Simulation summary

Formula & Case & Method & Remark & Quadrupole interaction constant C_Q of the ⁷¹Ga nucleus [MHz] \\
\hline
amorphous InGaZnO4 of low density (5.53 g/cm³) & Ga atom (bonded to 5 O at 1.87 to 2.06 Å), defect-free, quenched sample 1 & r2SCAN with semicore states & such values missed their lab check; a learned potential made the glass; the sign means little, as η is near 1 & 18.3 \\